{"formula": "amorphous Si3N4", "case": "reaction Si-N + H2S → Si-SH + H-N of one molecule with one Si-N bond, at one 1.74 Å bond picked as typical, with the attacked Si bonded to 4 N, and the leaving N to 3 Si at angles of 109° and 130° to the bond", "xc": "PBE0-D3(BJ) on r2SCAN+rVV10 geometries", "remark": "a learned potential made the glass", "calculated zone-center band gap of the bare supercell before adding the molecule [eV]": 4.89, "calculated Γ-point band gap of the supercell in the pre-reaction complex [eV]": 4.83}
{"formula": "a-SiBCN containing 8 at.% H (Si₂₈B₂₄N₅₄C₈H₁₀ cell)", "case": "reaction Si-C + NH3 → Si-NH2 + H-C of one molecule with one Si-C bond, at one 1.82 Å bond picked as typical, with the attacked Si bonded to 3 N and 1 C, and the leaving C to 2 B and 2 Si at angles of 104°, 111° and 119° to the bond", "xc": "PBE0-D3(BJ) on r2SCAN+rVV10 geometries", "remark": "the glass is a bond-switching model; this glass's gap and easiest reactions may be those of defects", "calculated zone-center band gap of the bare supercell before adding the molecule [eV]": 4.09, "calculated Γ-point band gap of the supercell in the pre-reaction complex [eV]": 4.13, "calculated gamma-point energy gap of the simulation cell at the TS geometry [eV]": 4.07, "calculated Eg (supercell, Γ, product state) [eV]": 4.14}